trigonal Li2TiN2 (space group P-3m1); HISS; calculated E_gap 2.5 eV
tetragonal Pb3In2O5Se (space group P4/mmm); r2SCAN; calculated E_gap 0.4 eV